Calculations on the gas-phase ion-pair formation e⁻ + NbF5(PMe3) → NbF4(PMe3)⁺ + F⁻ + e⁻ with ωB97M-V//ωB97X-D3(BJ) (remark: not checked against measurements) yield a thermochemical reaction threshold ΔE(0 K) of 8.71 eV. Calculations on a surface Ti atom (bonded to 5 N, and to N of the adsorbate; level with the adsorbate-free surface's top heavy atom; one of 3 alike) beside the adsorbed product of the step Ta(NtBu)(NEt2)3 → Ta(NtBu)(NEt2)2* + NEt2* on pristine TiN (100) facet (coverage 0.86 per nm²) with PBEsol ΔSCF on r²SCAN+rVV10 geometries (remark: its lab check passed, but had no case like this; its calibration, in a metal, may not carry over; the product may have lower forms) yield a Ti 2p3/2 core-level binding energy (CLBE, Fermi-level reference, aligned to one measured peak) of 454.88 eV. With r²SCAN+rVV10, we obtain for monoclinic (P21/c) Hf0.5Zr0.5O2 with Y on 9.38% of the cation sites and V on 9.38% of the cation sites (stress-free, one quasi-random Hf13Zr13Y3V3O64 cell) (remark: not checked against measurements; the polar phase is strongly distorted) an energy above the polar orthorhombic phase (Pca2_1) of -8.2 meV per formula unit. Calculations on a Ga atom (bonded to 3 N at 1.88 Å; 2.0 Å from the defect's centre; 6.0 Å into the GaN from the interface at the N face (000-1) of GaN) at interstitial H (charge +1; 5.0 Å into the GaN from the interface at the Ga face (0001) of GaN) in a stack of coherently strained Al0.25Ga0.75N on GaN(0001) with HSE06 ΔSCF (remark: atoms' shifts narrowly missed their lab check; one small model of the interface; the alloy is an ordered stand-in) yield a Ga 2p binding energy shift referenced to the average in the interior of defect-free GaN of 1.15 eV. With ωB97X-D3(BJ), we obtain for the transition state of the gas-phase reaction MoH2Cp2 + Si(NH2)(OSiH3)3 → MoH(NHSi(OSiH3)3)Cp2 + H2 (singlet path; second reactant: a molecular model of an amino group on oxide; surface modeled: silicon oxynitride) an interatomic distance R(Mo-H) of the cleaving bond of 1.85 Å, a MBO of the breaking Mo–H bond of 0.53, an interatomic distance R(H-N) of the cleaving bond of 1.37 Å, a MBO of the breaking H–N bond of 0.27, a forming Mo–N bond length of 2.20 Å and a Mayer bond order of the forming Mo-N bond of 0.47. With r2SCAN, we obtain for a Ga atom (bonded to 4 O; 2.49 Å from the defect) at interstitial H (charge +1; as a hydroxyl; nearest metals Ga at 2.4 Å, Ga at 2.5 Å, Ga at 2.9 Å, Ga at 3.1 Å and Zn at 3.3 Å) in amorphous ternary oxide containing gallium and zinc in a mole ratio of 5 to 1 (remark: not checked against measurements; a learned potential made the glass; without the cell's charged background, about 0.2 eV higher per unit of positive charge; with the core hole its sign may differ) an initial-state gallium 1s core-electron binding energy minus its mean value in the film without defects of 0.35 eV and an initial-state gallium 1s core-electron binding energy minus that of the same atom without the defect of 0.37 eV. Calculations on the etch reaction 1/2 Cr2O3(s) + 3 HCOOH(g) → Cr(HCOO)3(g) + 1.5 H2O(g) of Cr2O3(s) (R-3c) with r²SCAN+rVV10 (remark: the last uptake includes an O atom's return to its site) yield an overall reaction energy per removed atom of 0.76 eV. Calculations on the reaction Ti(CH3NCH2)(N(CH3)2)2(Cp)* → Ti(N(CH3)2)2(Cp)* + CH3NCH2* on Si-terminated TiSi(210) (axes b < c < a) with r²SCAN+rVV10//rev-vdW-DF2 (remark: the same calculation in rev-vdW-DF2 missed its lab check; the barrier may be too low, as DFT didn't follow the whole path) yield an activation barrier relative to the adsorbed reactant of 0.18 eV. With RPBE//rev-vdW-DF2, we obtain for the reaction AlH(CH3)2* → AlH(CH3)* + CH3* on Al/Ir-terminated IrAl(110) precovered with 2.9 CH2CHCH2 per nm² (1.02 nm² cell) (remark: the barrier may be far too high, as the path may not begin at the reactant's lowest pose) an activation barrier relative to the adsorbed reactant of 1.30 eV, a TS energy vs. gas-phase reactant of -0.39 eV and a ΔEa,app (covered − clean), with gas-phase reference states of 1.24 eV. Calculations on the etch step (*Si)2(*SiCl)CCl + HCl(g) → (*Si)2CHCl + *SiCl2 (HCl breaking the C-Si dimer bond; C in place of the reacting Si atom) on Cl-terminated Si(100)-(2×1) (one Cl per dimer atom) (1.18 nm² cell) with rev-vdW-DF2//r²SCAN+rVV10 (remark: not checked against measurements) yield a reactant adsorption energy (negative if bound) of -0.14 eV and a ΔE (separated reactants → product) of -1.26 eV. With HSE06, we obtain for a substitutional S impurity at the O site in ordered Hf0.5Zr0.5O2 (Pc) (on the O site with 2 Hf + 2 Zr neighbours at a mean 2.19 Å, net spin 1 μB at charge +5 and 0 μB at charge +4, in a metastable form at charge +4) (remark: it has rearranged away from the named sites; one charge is never the lowest (negative U); an unsure charge correction; one vibration describes it poorly; a lower structure may be missing; such barriers missed their lab check, and real ones can be far lower) a classical e⁻ capture barrier (CCD curve crossing, q_initial = +5) of 2.28 eV and a non-radiative electron-capture barrier by Marcus theory, starting from charge state +5 of 0.92 eV. With r²SCAN on HSE06 geometries, we obtain for a substitutional Al impurity at the Ge site adjacent to a substitutional Al impurity at the Ge site in rutile GeO2 (P4_2/mnm) (charge -1, spin 1/2, about Cs symmetry, nucleus: Ge with 6 O at 1.84 to 1.97 Å, 1.97 Å from the atom with the most spin) a ⁷³Ge quadrupolar coupling constant of 18.8 MHz and an atomic spin population (Voronoi partitioning) of -0.008 electrons. With PBEsol on HSE06 geometries, we obtain for a substitutional Hf impurity at the Al site adjacent to an Al vacancy in alpha-Al2O3 (charge -3, spin 1/2, about C1 symmetry, nucleus: Al with 6 O at 1.83 to 1.99 Å, 2.92 Å from the atom with the most spin) (remark: the isotropic part lacks core polarization) an isotropic component of the aluminum-27 hyperfine interaction of 41.9 MHz and a ²⁷Al anisotropic hyperfine constant b (A∥ = a + 2b) of 0.54 MHz. With r2SCAN, we obtain for one additional Co atom in normal-density a-SiO2 (bond-switching model) (charge 0, mean over cells' lowest sites) (remark: not checked against measurements; the glass is a bond-switching model) a heat of solution relative to bulk Co of 3.35 eV and a solution energy relative to a free cobalt atom of -1.28 eV. With HSE06, we obtain for Sn on Hf's site next to Sr on Hf's site in monoclinic HfO2 (P21/c) (charge -1, spin 1/2, about C1 symmetry, nucleus: Hf with 7 O at 1.98 to 2.33 Å, 2.19 Å from the atom with the most spin) (remark: this charge is never the stable one) an atomic spin population (Voronoi partitioning) of -0.015 electrons, an atomic s spin population ρs (PAW sphere) of -0.001 electrons, a p-orbital spin population in the atom's PAW sphere of -0.001 electrons and a d-projected spin magnetization within the atom's PAW sphere of -0.014 electrons. Calculations on a substitutional Hg impurity at the Ti site in tetragonal SrTiO3 (I4/mcm) (net spin 1 μB at charge -1 and 0 μB at charge -2) with DD-r²SCAN (remark: one charge is never the lowest (negative U); depends on the cell's size; may include a distortion of the host itself; such values missed their lab check) yield an emission FWHM at 0 K for electron capture in charge state -1 of 0.50 eV.